1. wurtzite AlN doped with B (16.7% of all cation sites), with the dopants restricted to alternating c-planes, fully relaxed Al₄₀B₈N₄₈ supercell: r²SCAN+rVV10 cell volume normalized per cation site 19.35 Å3, unit-cell c/a ratio 1.588, average internal parameter u 0.3785
2. Ru(tmm)(CO)3 adsorbed on Al-terminated RuAl(100), tmm: trimethylenemethane: rev-vdW-DF2 shortest adsorbate-to-substrate Ru–Al bond distance 3.12 angstrom, shortest adsorbate-to-substrate C–Al bond distance 2.04 angstrom, shortest adsorbate-to-substrate O–Al bond distance 2.06 angstrom, longest ruthenium-carbon bond length in the adsorbate 2.32 angstrom, longest C–C bond in the adsorbed species 1.49 angstrom, longest carbon-oxygen bond length in the adsorbate 1.20 angstrom
3. amorphous Ga-Zn oxide (Ga:Zn = 1:1), O atom (bonded to 2 Ga and 1 Zn; 3.05 Å from the defect) at an O vacancy (charge 0; the missing O was bonded to 1 Ga and 3 Zn; nearest metals Zn at 1.5 Å, Ga at 1.7 Å, Zn at 1.8 Å, Zn at 2.5 Å and Ga at 3.3 Å): r²SCAN (remark: such values missed their lab check; a learned potential made the glass) ¹⁷O quadrupole coupling C_Q (eQV_zz/h) 5.65 MHz, EFG tensor asymmetry 0.76
4. polar o-phase (Pca21) Hf₀.₅Zr₀.₅O₂ (001) film with 6 layers of metal ions and vacuum on both sides, polar c axis, alternating Hf and Zr planes, 1×2 supercell, 3 F⁻ adsorbed on the positive surface and 3 O replaced by F on the negative surface per 53 Å² cell: one-shot HSE06 on r²SCAN+rVV10 orbitals and geometries (remark: not checked against measurements; includes the effect of the field from its faces' net charge; it may have no barrier to the lower form; only metastable) excess energy normalised to surface area, averaged over both sides, taking the crystal and free HF and H₂O at 0 K as zero 0.421 J m⁻², E_form referenced to monoclinic P21/c bulk and free molecular HF and H₂O at 0 K 182.5 meV per cation
5. gas-phase ion-pair formation e⁻ + GaH(NMe2)2 → GaH(NMe2)⁺ + NMe2⁻ + e⁻: r²SCAN-D4//ωB97X-D3(BJ) (remark: not checked against measurements) thermodynamic energy threshold E_thr at 0 K 9.20 eV
6. clean monoclinic HfO₂(001), ordered monolayer of the amine C4H11N (R-NH2 → RNH2*, R = butyl): r²SCAN+rVV10 on rev-vdW-DF2 geometries (remark: not checked against measurements; a small difference, which magnifies errors; at one density or more, includes a rearrangement of the surface) grafting energy per additional molecule between grafting densities of 2.53 and 3.79 nm⁻² (negative = favourable) -1.5 eV
7. amorphous InGaZnO₄, O atom (neighbours Ga at 1.85 Å (which has 4 O), In at 2.15 Å (6 O), In at 2.37 Å (4 O), In at 2.44 Å (4 O); 3.06 Å from the defect) at an O vacancy (charge 0; the missing O was bonded to 2 In and 1 Zn; nearest metals In at 1.7 Å, In at 2.0 Å, Zn at 2.6 Å, Ga at 3.4 Å and Ga at 3.7 Å): r²SCAN ΔSCF (remark: not checked against measurements; a learned potential made the glass) O 1s core-level shift (CLS) from the mean O binding energy in the pristine film -0.67 eV
8. surface dissociation step CH₂CCCHCHCH* + * → CH₂CCCHCHC* + H* on Al/Ir-terminated IrAl(110): optB88-vdW//rev-vdW-DF2 (remark: not checked against measurements) energy change of the surface reaction, each species adsorbed on its own -0.02 eV
9. transition state in the aqueous oxidation of the Si-Sn bond of SiH3-SnH3 (a cluster model of SiGeSn) by peracetic acid, 3 further explicit waters, etchant at 1 mol/L, one-step oxidation; at this point: Si-O forms, Sn-O forms, Si-Sn breaks, O-O breaks and 2 H transfers: B3LYP-D4/C-PCM Si-Sn bond distance (bond to the leaving group) 2.692 angstrom, abs(ν_imag) 398 cm^-1, d(Si–O) of the forming bond 1.858 angstrom, ∠(incoming group···central atom–leaving group) 72 degrees
10. hexagonal cobalt (P6₃/mmc), open [11̄00] step on the (0001) surface, average of the two alternating single-layer steps on the unreconstructed stepped (112̄4) surface with 2.5 Å wide terraces: RPBE on rescaled PBEsol geometries (remark: such dipoles came out smaller than the few measured ones) step-induced dipole moment μ per edge repeat (μ > 0 lowers the work function) 0.233 D
11. gaseous FeCl: PBE0-D3(BJ) (remark: a ground state's spin is unsure) Fe-Cl bond length (central atom to ligand) 2.105 angstrom, IAO charge on the central Fe 0.57 e, net Bader charge on the Fe center 0.61 e
12. CoCp2 adsorbed on bare NiSi(010), in the setting Pnma, whose b is the shortest axis, coverage 0.89 × 10¹⁴ cm⁻², molecular state: r²SCAN+rVV10 (remark: partly dissociated, with a bond stretched by over 18%; the thin slab distorts; the surface is metastable, as it has a lower form) substrate deformation energy E_def,sub 0.24 eV, molecular deformation energy on adsorption 2.63 eV, interaction energy of the deformed adsorbate and surface -4.61 eV, dispersion component of the adsorption energy from the nonlocal correlation functional -0.55 eV
13. RuSi (Pm-3m), free-standing 0.41 nm thick (110) film, 2 atomic layers, 300 K, current along [1-10]: r²SCAN (remark: not checked against measurements) G_ball/W 5.40 G₀/nm, area-normalized ballistic conductance 1.01 ×10¹⁵ S/m², ratio of ballistic conductance per cross-sectional area to that of the bulk 2.36, fraction of bulk conductivity at the same constant scattering time 1.21
14. 4H-silicon carbide, substitutional phosphorus impurity at the silicon site complexed with a nitrogen interstitial, 4H polytype, charge 0, Cs symmetry, local vibrational mode: the 2nd highest of 3: PBEsol at r²SCAN's lattice (remark: may lie within the host's longitudinal optical band) harmonic vibrational frequency 984 cm^-1
15. AlMe2Cl adsorbed on a free monolayer of WSe2, coverage 0.66 × 10¹⁴ cm⁻², molecular state: RPA@PBEsol//r²SCAN+rVV10 (remark: not checked against measurements; counts from the monomer, though the vapour can be largely dimers) adsorption energy E_ads (negative = exothermic) -0.45 eV
16. 1L-WS₂/1L-MoS₂/1L-WS₂ (AbA CaC AcA from the bottom), bottom-up stacking notation, uppercase anions, strained into a commensurate 1×1 cell: optB86b-vdW (remark: not checked against measurements) vertical distance between the adjacent surface atomic planes of layers 1 and 2, counted from the bottom 3.056 angstrom, vertical distance between the adjacent surface atomic planes of layers 2 and 3, counted from the bottom 3.068 angstrom